Mn5(TeO3)4Cl2 in P2_1/c was studied in r²SCAN+U+rVV10, where its electrons per atom (filled shells, Mn 3d) equals 5.2, its band centre from the valence band top (filled shells, Mn 3d) equals -2.56 eV, its electrons per atom (filled shells, Te 5s) equals 1.3, its band centre from the valence band top (filled shells, Te 5s) equals -9.18 eV, its electrons per atom (filled shells, Te 5p) equals 1.9 and its band centre from the valence band top (filled shells, Te 5p) equals -5.20 eV.